| Formula | System | Functional | Remark | Energy relative to the polar Pca21 phase [meV per formula unit] |
|---|---|---|---|---|
| antipolar orthorhombic Pbca HfO2 with an indium cation fraction of 6.25% and a compensating oxygen-vacancy concentration of 1.56% of O sites | σ = 0, single SQS configuration, Hf30In2O63 | DFT (r2SCAN) | not checked against measurements | -11.6 |